DFT results

## Sc10In3Te3 (space group P-62m), Sn substituting for In, 1 in 6
r²SCAN+SOC results
DOS within ~0.4 eV of EF: 0.778 states/eV per atom